We ran DFT-r2SCAN on the (110) surface of Ti2NbZn3 [P4/mmm] (4.0 Å film) and found that its surface energy is 1.89 J/m².

When a neutral Sb-on-Zr antisite (8-fold site) in Zr5Sb3 [P63/mcm] (48-atom cell) is calculated with DFT (LDA), the density of states within about 0.4 eV of the Fermi level is 0.834 states/eV per atom.

We ran DFT-HSE06 on the tetragonal Na2LiPSe4(100) surface [I-4] (10.7 Å film) and found that its calculated band gap is 2.61 eV.

When a neutral magnesium vacancy defect (next to 4 Mg and 4 Zr) in cubic Mg2ZrRh [F-43m] (32-atom cell, from the pure elements) is calculated with PET-OMAD-S (machine-learned potential), the formation energy is -0.29 eV.

We ran DFT-PBEsol on the tetragonal IrCoPtAl(110) surface [P4mm] (3.9 Å film) and found that its magnetic moment is 0.52 μB per atom.

We ran DFT-HSE06 on tetragonal ZrV2Ga4 [I4/mmm] and found that its volume is 15.2 Å³ per atom.

We ran DFT-r2SCAN on the (100) surface of CaFeC [P4/nmm] (12.0 Å film) and found that its work function is 3.36 eV.

We ran DFT (LDA) on As substituting for Se (site 2 of 3) in WMoSe3Te [P-6m2] (1 in 18) and found that its calculated widest gap near the Fermi level is 0.281 eV and its calculated gap between filled and empty levels is 0.000 eV.